First-principles data

When a (0 1 0)-oriented Sc2ZrN2 surface (No. 71) is calculated with r²SCAN, the E_vac − EF is 2.5 eV. When a (1 3 1)-oriented LaRhGe2 surface (No. 63) is calculated with r²SCAN, the E_vac − EF is 3.8 eV. When a (2 1 1)-oriented YVB4 surface (No. 55) is calculated with r²SCAN, the E_vac − EF is 3.9 eV. We ran r²SCAN on a (1 1 1)-oriented Sc12Co6Al surface (No. 204) and found that its E_vac − EF is 3.8 eV. When a (20-21)-oriented D019 WIr3 surface is calculated with r²SCAN, the E_vac − EF is 5.2 eV. We ran r2SCAN+rVV10 on the (110) surface of Li4HgBi3 (P4/mmm) and found that its E_vac − EF is 3.7 eV. We ran r²SCAN on a (1 1 1)-oriented Zr2Co6C surface (No. 225) and found that its E_vac − EF is 4.4 eV. When the (2-1-13) surface of MnTi3Se6 (R-3) is calculated with r²SCAN, the E_vac − EF is 5.0 eV. We ran r²SCAN on a (1 0 0)-oriented BaPd4Sn2 surface (No. 140) and found that its E_vac − EF is 2.7 eV. We ran r²SCAN on the (102) surface of Sm2TlH2 (I4/mmm) and found that its E_vac − EF is 3.3 eV. When a (1 0 7)-oriented Tc2Al surface (No. 139) is calculated with r²SCAN, the E_vac − EF is 4.1 eV. When a (4 0 1)-oriented TlAs surface (No. 12) is calculated with r²SCAN, the E_vac − EF is 3.6 eV.